Calculated properties

Within ωB97M-V//ωB97X-D3(BJ), the gas-phase abstraction Al(C2H5)3 + O → Al(C2H4)(C2H5)2 + OH is found to have a reaction enthalpy at 298 K of -70.0 kJ/mol, a Gibbs energy of reaction at 100 °C and 1 bar of -77.2 kJ/mol, a Gibbs energy of reaction at 200 °C and 1 bar of -80.1 kJ/mol, a Gibbs energy of reaction at 300 °C and 1 bar of -83.1 kJ/mol and a Gibbs energy of reaction at 400 °C and 1 bar of -86.4 kJ/mol.

the ligand-exchange pathway from HfH3F + BH3 to HfH4 + BH2F in the gas phase was studied in ωB97M-V//ωB97X-D3(BJ) (remark: not checked against measurements), where its reaction enthalpy at 298 K equals 103.2 kJ/mol, its Gibbs energy of reaction at 100 °C and 1 bar equals 103.3 kJ/mol, its Gibbs energy of reaction at 200 °C and 1 bar equals 103.4 kJ/mol, its Gibbs energy of reaction at 300 °C and 1 bar equals 103.6 kJ/mol and its Gibbs energy of reaction at 400 °C and 1 bar equals 103.8 kJ/mol.

Within ωB97M-V//ωB97X-D3(BJ), the gas-phase reaction Ru(C2H5)Cp(CO)2 + Si(OH)2(OSiH3)2 → Ru(OSi(OH)(OSiH3)2)Cp(CO)2 + C2H6 (second reactant: a molecular model of a geminal silanol; surface modeled: silica) (remark: not checked against measurements) is found to have a reaction enthalpy at 298 K of -31.2 kJ/mol, a Gibbs energy of reaction at 100 °C and 1 bar of -12.8 kJ/mol, a Gibbs energy of reaction at 200 °C and 1 bar of -7.2 kJ/mol, a Gibbs energy of reaction at 300 °C and 1 bar of -1.4 kJ/mol and a Gibbs energy of reaction at 400 °C and 1 bar of 4.5 kJ/mol.

the gas-phase oxidative-addition pathway from Ni(CO)3 + SiHCl3 to NiH(SiCl3)(CO)3 was studied in PBE0-D3(BJ)//ωB97X-D3(BJ) (remark: the same calculation in ωB97M-V missed its lab check on transition metals' reaction enthalpies; the bond is only partly broken in the product), where its reaction enthalpy at 298 K equals -29.9 kJ/mol.

the protonolysis reaction BBr2F(g) + HF(g) → BBrF2(g) + HBr(g) was studied in CCSD(T)//ωB97X-D3(BJ), where its reaction enthalpy at 298 K equals -74.2 kJ/mol.

the gas-phase protolysis Ni(tmeda)ClF + HF → Ni(tmeda)F2 + HCl (tmeda: tetramethylethylenediamine) was studied in PW6B95-D3(BJ)//ωB97X-D3(BJ) (remark: the same calculation in ωB97M-V missed its lab check on transition metals' reaction enthalpies), where its reaction enthalpy at 298 K equals 59.0 kJ/mol.

the gas-phase reaction Al(CH3CH(CH3)O)(CH3)2 + SiCl(OSiH3)3 → Al(CH3CH(CH3)O)(CH3)Cl + Si(CH3)(OSiH3)3 (second reactant: a molecular model of a chloride; surface modeled: silica) was studied in PBE0-D3(BJ)//ωB97X-D3(BJ) (remark: not checked against measurements; the pair has a much lower bound form, so the molecule may stay on the site instead), where its reaction enthalpy at 298 K equals -76.6 kJ/mol.

the gas-phase silylation Co(acac)2 + Si2H6 → Co(SiH3)(acac) + SiH3OC(CH3)(CHC(CH3)(O)) (acac: acetylacetonate) was studied in r2SCAN-D4//ωB97X-D3(BJ) (remark: not checked against measurements), where its reaction enthalpy at 298 K equals 135.6 kJ/mol.

Within r2SCAN-D4//ωB97X-D3(BJ), the ligand-exchange pathway from PtF6 + Ga(CH3)3 to Pt(CH3)F5 + Ga(CH3)2F in the gas phase (remark: not checked against measurements; a species has a lower, rearranged form; strong spin-orbit coupling is left out; a species is a high-lying triplet, not what would really form) is found to have a reaction enthalpy at 298 K of -205.1 kJ/mol.

the ligand-exchange pathway from CuI + SiCl4 to CuCl + SiCl3I in the gas phase was studied in PBE0-D3(BJ)//ωB97X-D3(BJ) (remark: not checked against measurements), where its reaction enthalpy at 298 K equals 61.4 kJ/mol.

Within ωB97M-V//ωB97X-D3(BJ), the protonolysis reaction ZrH2Cl2(g) + H2(g) → ZrH3Cl(g) + HCl(g) (remark: this method missed its lab check on transition metals' reaction enthalpies) is found to have a reaction enthalpy at 298 K of 203.9 kJ/mol, a Gibbs energy of reaction at 100 °C and 1 bar of 196.7 kJ/mol, a Gibbs energy of reaction at 200 °C and 1 bar of 194.8 kJ/mol, a Gibbs energy of reaction at 300 °C and 1 bar of 193.0 kJ/mol and a Gibbs energy of reaction at 400 °C and 1 bar of 191.3 kJ/mol.

the gas-phase ligand exchange HfF4 + SiH(CH3)3 → HfHF3 + SiF(CH3)3 was studied in PBE0-D3(BJ)//ωB97X-D3(BJ) (remark: not checked against measurements), where its reaction enthalpy at 298 K equals 62.8 kJ/mol.

the gas-phase protolysis HfCl3I + HI → HfCl2I2 + HCl was studied in PBE0-D3(BJ)//ωB97X-D3(BJ) (remark: the same calculation in ωB97M-V missed its lab check on transition metals' reaction enthalpies), where its reaction enthalpy at 298 K equals 13.0 kJ/mol.

Within ωB97M-V//ωB97X-D3(BJ), the gas-phase proton-transfer ligand exchange between WOF4 and CH3CH(CH3)OH forming WO(CH3CH(CH3)O)F3 + HF (remark: this method missed its lab check on transition metals' reaction enthalpies) is found to have a reaction enthalpy at 298 K of -1.7 kJ/mol, a Gibbs energy of reaction at 100 °C and 1 bar of 8.8 kJ/mol, a Gibbs energy of reaction at 200 °C and 1 bar of 12.3 kJ/mol, a Gibbs energy of reaction at 300 °C and 1 bar of 15.9 kJ/mol and a Gibbs energy of reaction at 400 °C and 1 bar of 19.4 kJ/mol.

the gas-phase ligand exchange Rh(CH2CHCH2)3 + Al(N(CH3)2)3 → Rh(CH2CHCH2)2(N(CH3)2) + Al(CH2CHCH2)(N(CH3)2)2 was studied in PBE0-D3(BJ)//ωB97X-D3(BJ) (remark: not checked against measurements), where its reaction enthalpy at 298 K equals 149.4 kJ/mol.

Within PW6B95-D3(BJ)//ωB97X-D3(BJ), the gas-phase protolysis SiClF(CH3)2 + HF → SiClF2CH3 + CH4 is found to have a reaction enthalpy at 298 K of -146.0 kJ/mol.